Simulation summary

formula	space group	system	functional	remark	result
α-BeBr2	-	neutral beryllium vacancy defect (Vac_Be), 30-atom cell, Be-rich	PET-OMat-S+D3(BJ) (machine-learned potential)	-	ΔEf 4.26 eV
Al2NbScSb2	#22	-	GGA-PBEsol	-	a-axis lattice constant 5.331 Å; b lattice parameter 9.167 Å; c-axis lattice parameter 9.477 Å; mass per unit volume 6.244 g/cm3; ⟨dNN⟩ 2.818 Å; average distance between Nb and its 14 nearest neighbours 3.140 Å
InSbS2Te	-	sheet	PBE+D3	-	theoretical band gap Eg 0.99 eV
BaSe2(010) surface	#15	12.0 Å film	r2SCAN+D3(BJ)	-	electron affinity χ 3.20 eV
Hf3TiS8	P2/m	sheet, 1 layer	PET-OMat-S+D3(BJ) (machine-learned potential)	-	formation energy per atom -1.53 eV/atom
SnTiZr2Pb4O12	#107	-	GGA-PBEsol	-	V/N 13.7 Å³/atom
Au2RbK	#225	neutral rubidium vacancy defect (Vac_Rb), 32-atom cell, from the pure elements	r²SCAN	doubtful	ΔEf 2.91 eV
face-centered cubic Ni(001) surface	-	5.2 Å film	GGA-PBE	-	average DOS within approximately ±0.2 eV of the Fermi level 1.591 states/eV per atom; spin polarization near EF -77.38 %; maximum local spin moment 0.725 μB